We ran DFT (r2SCAN) on Hf4VCrN4 (Cm) and found that its volume is 12 Å³ per atom.

When La2Cu2AlInGa4 (Pmm2) is calculated with hybrid DFT (HSE06), the density of states N(E) averaged over approximately E_F ± 0.2 eV is 0.227 states/eV per atom.

We ran HISS+SOC on Pb2Lu2O5 (P4/mmm) and found that its computed bandgap is 1.3 eV.

When V4CrS4 (I4/m) is calculated with DFT (r2SCAN), the volume is 14 Å³ per atom.

When RhSn2 (Pnma) (+1.8% shear strain between [001] and [100]) is calculated with DFT (LDA), the computed bandgap is 0.0 eV. As measured, unstrained RhSn2 (C16, I4/mcm) has a band gap of 0 eV (a metal, no gap).

When MnRuIrGa (R3m) is calculated with hybrid DFT (HSE06) (remark: doubtful: it includes the strain energy of another functional's geometry), the formation energy is -0.5 eV per atom.

When Pd2CuSn (P4/mmm) is calculated with MACE-MPA-0 (machine-learned potential), the lowest q = 0 optical phonon frequency ν_opt (minus sign if imaginary) is 67.00 cm-1.

When Ru3PtNi2 (Pmma) (in the unit cell of Fe3PtNi2) is calculated with hybrid DFT (HSE06), the computed bandgap is 0.0 eV.